Calculations on orthorhombic Mg-Zn-Sn compound Mg6Zn2Sn (Immm) with r²SCAN yield a spectral extent of optical hyperbolicity of 0.00 eV and a mean imaginary part of the interband dielectric function from 800 to 2500 nm of 63.
With r²SCAN, we obtain for tetragonal strontium calcium rhodium nitride SrCaRh2N2 (P-4m2) a spectral extent of optical hyperbolicity of 0.33 eV and a mean imaginary part of the interband dielectric function from 800 to 2500 nm of 17.
With r²SCAN, we obtain for BaCu5Ga2 (Immm) a spectral extent of optical hyperbolicity of 0.00 eV and a mean imaginary part of the interband dielectric function from 800 to 2500 nm of 45.
Calculations on hexagonal La-Cd-Tl compound LaCdTl (P6_3/mmc) with r²SCAN yield a spectral extent of optical hyperbolicity of 0.00 eV and a mean imaginary part of the interband dielectric function from 800 to 2500 nm of 33.
Calculations on tetragonal copper gallium tin telluride Cu2GaSnTe4 (I-42m) with r2SCAN+rVV10 yield a spectral extent of optical hyperbolicity of 0.34 eV and a mean imaginary part of the interband dielectric function from 800 to 2500 nm of 5.3.
Calculations on LaYCu3 (Cmcm) with r²SCAN yield a spectral extent of optical hyperbolicity of 0.00 eV and a mean imaginary part of the interband dielectric function from 800 to 2500 nm of 52.
With r²SCAN, we obtain for orthorhombic La-Pd-Al compound La2Pd4Al5 (Fmmm) a spectral extent of optical hyperbolicity of 0.00 eV and a mean imaginary part of the interband dielectric function from 800 to 2500 nm of 37.
With r²SCAN, we obtain for trigonal Mg-Rh-Pt compound Mg6RhPt2 (P-3m1) a spectral extent of optical hyperbolicity of 0.00 eV and a mean imaginary part of the interband dielectric function from 800 to 2500 nm of 39.
With r²SCAN, we obtain for tetragonal Pd-Au compound Pd2Au (I4/mmm) a spectral extent of optical hyperbolicity of 0.00 eV and a mean imaginary part of the interband dielectric function from 800 to 2500 nm of 43.
With r²SCAN, we obtain for tetragonal barium palladium silver germanide Ba2Pd4AgGe3 (P-4m2) a spectral extent of optical hyperbolicity of 0.00 eV and a mean imaginary part of the interband dielectric function from 800 to 2500 nm of 32.
With r²SCAN, we obtain for MgPd4Sn3 (I4/mmm) a spectral extent of optical hyperbolicity of 0.00 eV and a mean imaginary part of the interband dielectric function from 800 to 2500 nm of 37.
With r²SCAN, we obtain for orthorhombic Ca-Zn-Ga compound Ca6Zn5Ga (Cmmm) a spectral extent of optical hyperbolicity of 0.00 eV and a mean imaginary part of the interband dielectric function from 800 to 2500 nm of 17.
With r²SCAN, we obtain for orthorhombic NPZr3 (Cmcm) a spectral extent of optical hyperbolicity of 0.00 eV and a mean imaginary part of the interband dielectric function from 800 to 2500 nm of 38.
Calculations on orthorhombic Co-Ni compound Co2Ni (Immm) with r²SCAN yield a spectral extent of optical hyperbolicity of 0.00 eV and a mean imaginary part of the interband dielectric function from 800 to 2500 nm of 39.
With r²SCAN, we obtain for Cu3Au2Al2 (C2/m) a spectral extent of optical hyperbolicity of 0.00 eV and a mean imaginary part of the interband dielectric function from 800 to 2500 nm of 38.
With r²SCAN, we obtain for rhombohedral Nb-Zn compound Nb6Zn7 (R-3m) a spectral extent of optical hyperbolicity of 0.00 eV and a mean imaginary part of the interband dielectric function from 800 to 2500 nm of 48.